Computed values

thermal ALD of TiSi2 on Si-terminated C54-TiSi2(111) from Ti(CH3)Cl3, then SiH4, doses: 10 Pa for 2 s then 100 Pa for 10 s, with 5 s purges / a mean-field microkinetic model on r2SCAN+rVV10//rev-vdW-DF2 (worse than guessing on published processes) (remark: this model missed its lab check; the model has no sink for the precursor's carbon, so any that stays limits growth; saturation is unsure, as dense layers rebuild the surface; no growth of TiSi2, with solid SiC favoured; that may be false, as this functional puts deposition too far uphill) / net Si growth per cycle (400 °C) 0.00 atoms/nm² / net Ti growth per cycle (400 °C) 0.00 atoms/nm²